Simulation summary

With r2SCAN ΔSCF on r2SCAN+rVV10 geometries, we obtain for a surface Zn atom (bonded to 3 O, and to F of the adsorbate; 0.2 Å above the adsorbate-free surface's top heavy atom; one of 2 alike) beside reacted ClF3 (split into ClF2 (on O and Zn) and F (on Zn)) on pristine (10-10)-oriented slab of wurtzite-phase ZnO (adsorbed at a surface density of 0.75 × 10¹⁴ per cm²) (remark: its lab check passed, but had no case like this; its calibration, in a metal, may not carry over; other products may be lower) a core-level Zn 2p3/2 binding energy (from the vacuum level of the adsorbate-free surface, calibrated to one measured line) of 1026.94 eV.